Q: What does r²SCAN give for Ho2CF2 [P-3m1]?
A: The K_0 is 133 GPa.

Task: estimate the r²SCAN result for ZrAg9 [C2/m].
Answer: K_0 108 GPa